Simulation summary

- CsSr2AsCl2 (space group P-6m2, No. 187), neutral Sr_Cs center, 24 atoms/cell: PBEsol calculated largest eigenvalue gap in the neighborhood of the Fermi level 0.342 eV, calculated E_gap (HOMO-LUMO) 0.000 eV
- HfMo2TiO8 (space group P2/m, No. 10): PBEsol magnetic moment 0.33 μB per atom
- In2ScAlO6 (space group Cm, No. 8): PBE electron effective mass m* 0.30 m₀
- Li2TeO3 (space group C2/c, No. 15), free-standing 2D crystal, 1 monolayer: PBE+D3(BJ) mean nearest-neighbour (NN) spacing 1.896 Å, thickness d from the bottommost to the topmost atom 4.361 Å, lattice parameter a 5.109 Å, unit-cell parameter b 9.508 Å
- PdNiSi2 (space group Pmn21, No. 31), (100) surface plane, 6.8 Å thick film: PBE (remark: doubtful) electronic density of states near the Fermi level (within about 0.2 eV) 0.440 states/eV per atom
- TiMo2Si6 (space group C222, No. 21), neutral v_Mo center, 36 atoms/cell: PBE electronic density of states near the Fermi level (within about 0.4 eV) 0.371 states/eV per atom
- MoCoAl10 (space group R-3, No. 148), Ga_Co center, on 1 of 4 sublattice sites: LDA substitution energy 1.67 eV
- SnGeSe2 (space group Pmc21): PET-MAD-S 1.6 (machine-learned potential) (remark: doubtful: it includes the strain energy of another functional's geometry) formation energy -0.30 eV atom⁻¹
- W2S3Se (space group Pmm2, No. 25), neutral v_W center (site 4 of 4), 24 atoms/cell: PBE+D3(BJ) average nearest-neighbor outward relaxation at the defect site -0.010 Å, largest atomic shift in the host crystal 0.102 Å
- MoSiO4 (space group Cmmm): PBEsol (remark: doubtful: the cell's symmetry or starting geometry may have kept it from a lower structure) electronic density of states near the Fermi level (within about 0.4 eV) 0.334 states/eV per atom
- CuPt-ordered In2PAs (space group R3m, No. 160), neutral v_As center, 28 atoms/cell: PBEsol average nearest-neighbor outward relaxation at the defect site -0.255 Å, largest atomic shift in the host crystal 0.494 Å
- HfSnS2Se2 (space group Pm, No. 6), free-standing 2D crystal, 1 monolayer: PBE+D3(BJ) mean nearest-neighbour (NN) spacing 2.593 Å, thickness d from the bottommost to the topmost atom 3.234 Å, lattice parameter a 3.660 Å, unit-cell parameter b 6.538 Å
- Sn3Ge4Si3 (space group Cm, No. 8), Al_Si center (site 2 of 3), on 1 of 9 sublattice sites: PBEsol (remark: doubtful: the k-mesh, or the interpolation on it, may be too coarse) substitution energy 0.21 eV
- Sn4SSe7 (space group Pm): PBE+D3 (remark: doubtful: it includes the strain energy of another functional's geometry) formation energy -0.32 eV atom⁻¹
- Ge2SbInS5 (space group P3m1, No. 156), free-standing 2D crystal, 1 monolayer: r2SCAN+SOC (remark: doubtful) IP 5.62 eV
- TiGeO4 (space group Cmmm, No. 65), (010) surface plane, 13.0 Å thick film: PBE EA 6.38 eV